Simulation summary

According to r2SCAN, V4FeGe3 (space group I4/mcm) has a magnetic moment at the Fe site of 2.79 μ_B.

At the r2SCAN+rVV10 level, EuIn2P2 (space group P63/mmc) shows a magnetic moment at the Eu site of 6.81 μ_B.